crystal; method; remark; result
chalcopyrite MgGeAs2 (101) deposited on tetragonal AgAlSe2 (101), coincidence cell 3; r²SCAN+rVV10; this method missed its lab check; "valence offset (film less substrate) 0.34 eV; conduction offset (film less substrate) -0.22 eV"
TiO2 (110) (P4_2/mnm) deposited on half-Heusler YPtSb (110); r²SCAN+rVV10 with HSE06 band edges; -; "valence offset (film less substrate) -3.09 eV; conduction offset (film less substrate) -0.36 eV"
tetragonal KAgO (110) deposited on orthorhombic BaH2 (001); r²SCAN+rVV10 with HSE06 band edges; -; "valence offset (film less substrate) -0.35 eV; conduction offset (film less substrate) -1.27 eV"
cubic CdTe (110) deposited on chalcopyrite ZnSnSb2 (110); r²SCAN+rVV10 with HSE06 band edges; not checked against measurements; "valence offset (film less substrate) -0.78 eV; conduction offset (film less substrate) 0.15 eV"
tetragonal AlGaAs2 (112) [zincblende (110)] deposited on cubic Ge (110), coincidence cell 2; r²SCAN+rVV10 with dielectric-dependent hybrid r²SCAN band edges; not checked against measurements; "valence offset (film less substrate) -0.97 eV; conduction offset (film less substrate) 0.27 eV"
tetragonal CuInSe2 (103) deposited on tetragonal AgGaS2 (103); r²SCAN+rVV10; not checked against measurements; "valence offset (film less substrate) 0.83 eV; conduction offset (film less substrate) -0.74 eV"
SiC (110) (F-43m) deposited on β-PbF2 (110); r²SCAN+rVV10 with HSE06 band edges; -; valence offset (film less substrate) 3.47 eV
tetragonal BaTiO3 (100) deposited on tetragonal Zn3P2 (001); r²SCAN+rVV10 with HSE06 band edges; -; "valence offset (film less substrate) -2.91 eV; conduction offset (film less substrate) -0.79 eV"